According to PET-OMAD-S (machine-learned potential), InGa5N6 [Cm] (+4.5% biaxial strain in the (001) plane, other dimensions held) has an energy difference ΔE with respect to the unstrained lattice of 54.10 meV/atom and a half-trace of the in-plane stress tensor (compression negative) of 14.48 GPa.
According to MACE-MPA-0 (machine-learned potential), LaY2LuO6 [Cm] (-0.75% biaxial strain in the (100) plane) has an energy difference ΔE with respect to the unstrained lattice of 1.359 meV/atom and a half-trace of the in-plane stress tensor (compression negative) of -2.005 GPa.
At the LDA level, SeS2 [C2, monoclinic] (+1% (010) biaxial strain) shows an energy difference ΔE with respect to the unstrained lattice of 0.849 meV/atom and a half-trace of the in-plane stress tensor (compression negative) of 0.801 GPa.
At the MACE-MPA-0 (machine-learned potential) level, Pb5Zr3Ti2O15 [R3m] (-1.2% biaxial strain in the (0001) plane) shows an energy difference ΔE with respect to the unstrained lattice of 3.388 meV/atom and a half-trace of the in-plane stress tensor (compression negative) of -3.185 GPa.